First-principles data

crystal & space group & case & theory & remark & result \\
\hline
reactant complex of the protolysis reaction Sc(N(CH$_{3}$)$_{2}$)3 + N$_{2}$H$_{4}$ → Sc(N(CH$_{3}$)$_{2}$)2(NH$_{2}$NH) + HN(CH$_{3}$)$_{2}$ in the gas phase & - & singlet & PBE0-D3(BJ)//ωB97X-D3(BJ) & not checked against measurements & relative enthalpy at 298 K (vs. separated reactants) -112.5 kJ/mol \\
initially bare β-Si3N4(10-10), after replacing 3.0 N per nm² by 3 Cl each & - & reaction N(surface) + 3 HCl(g) → 3 Cl(surface) + NH3(g), 1.32 nm² cell & rev-vdW-DF2//r2SCAN+rVV10 & not checked against measurements; a rebuilt layer, which a real surface needn't reach; this coverage is unstable against its neighbours, or a lower structure was missed & mean energy change of the reaction on going from 2.3 nm⁻² to this coverage -0.38 eV \\
initially clean rutile SnO$_{2}$(110) with 0.8 adsorbed HF molecules per nm² & - & 1.29 nm² cell & r2SCAN+rVV10 & sensitive to the slab's thickness & VBM of the upper half of the slab vs. vacuum -7.89 eV; E$_{CBM}$ − E$_{vac}$ for the slab's top half -6.41 eV \\
AlAs (aluminum arsenide) & F$\bar{4}$3m, No. 216 & in shear on (001) along [100], other stresses relaxed & DFT (r2SCAN) & - & stiffness of the softest long-wavelength acoustic mode at a shear strain of 31.5% 3.6 GPa \\